Calculated properties

t-Hf0.25Zr0.75O2 (P42/nmc), stress-free, Zr24Hf8O64 SQS supercell, one configuration by r2SCAN (remark: the same calculation in r2SCAN+rVV10 missed its lab check) -> orientationally averaged static dielectric constant, clamped cell 65.2, smallest principal component of the clamped static dielectric tensor 17.7, intermediate principal static dielectric constant (strain-clamped) 87.6, greatest principal value of the static relative permittivity tensor at zero strain change 90.2